DFT results

Calculations on an Al₅CoNi₂Ru₂(110) slab [P4mm] (thickness t = 4.2 Å) with r²SCAN yield a mean distance to the closest neighbouring atom of 2.442 Å, a slab thickness d between the centres of the outermost atoms of 2.135 Å and a shortest interatomic distance d_min of 2.395 Å.
Calculations on a B₂MgS₄(101) slab [I4/m] (thickness t = 12.3 Å) with HSE yield a mean distance to the closest neighbouring atom of 1.955 Å, a slab thickness d between the centres of the outermost atoms of 11.27 Å and a shortest interatomic distance d_min of 1.746 Å.
With r²SCAN, we obtain for a SnY₂Zn(010) slab [P2₁/m] (thickness t = 4.2 Å) a mean distance to the closest neighbouring atom of 2.809 Å, a slab thickness d between the centres of the outermost atoms of 2.133 Å and a shortest interatomic distance d_min of 2.734 Å.
Calculations on a free-standing 2D crystal of Mo₄Se₁₀Ta [P1] (layer count 2) with r²SCAN+D3(BJ) yield a mean distance to the closest neighbouring atom of 2.528 Å, a thickness excluding van der Waals radii of 9.702 Å and a mean interlayer distance of 6.380 Å.
With r²SCAN, we obtain for the (001) surface of YCu4P2 [P42/mnm] (9.4 Å film) a mean distance to the closest neighbouring atom of 2.375 Å, a slab thickness d between the centres of the outermost atoms of 7.767 Å and a shortest interatomic distance d_min of 2.281 Å.
With HSE, we obtain for a silver selenate(001) slab [Fddd] (thickness t = 9.4 Å) a mean distance to the closest neighbouring atom of 1.855 Å, a slab thickness d between the centres of the outermost atoms of 8.239 Å and a shortest interatomic distance d_min of 1.644 Å.
With r²SCAN, we obtain for the (100) surface of RuRhNi2 [I-4m2] (5.4 Å film) a mean distance to the closest neighbouring atom of 2.495 Å, a slab thickness d between the centres of the outermost atoms of 3.499 Å and a shortest interatomic distance d_min of 2.484 Å.
Calculations on a Cd₂OS(110) slab [Cmc2₁] (thickness t = 3.5 Å) with HSE yield a mean distance to the closest neighbouring atom of 2.169 Å, a slab thickness d between the centres of the outermost atoms of 2.873 Å and a shortest interatomic distance d_min of 2.078 Å.